Simulation summary

PET-MAD-S 1.6 (machine-learned potential) predicts that Ca2LaInN [P4/mmm] has a bulk modulus K of 60 GPa.